α-cristobalite SiO2(101) terminated by 4.9 non-geminal single silanol groups per nm², reaction O-Co(iPr-amd)* + N2H4 → O-Co(NHNH2)* + HiPr-amd (co-reactant's ligand exchange; following O-H* + Co(iPr-amd)2 → O-Co(iPr-amd)* + HiPr-amd; the grafted Co is bonded to one O and one OH of the surface; iPr-amd = N,N'-diisopropylacetamidinato), 1.63 nm² slab cell; r2SCAN+rVV10 (remark: the reference surface isn't in its lowest form; the reference surface relaxed to a lower form); TS distance between the H and N atoms that become bonded: 1.31 angstrom; TS distance between the Co and N atoms that become bonded: 1.99 angstrom; R(N-H) in the transition-state geometry, bond broken: 1.29 angstrom; TS bond length of the shorter of the two Co–N bonds that are cleaved: 1.96 angstrom; R(Co-N) in the transition-state geometry, longer of the two bonds broken: 2.81 angstrom; lower bound on the imaginary frequency of the transition state: 1068 1/cm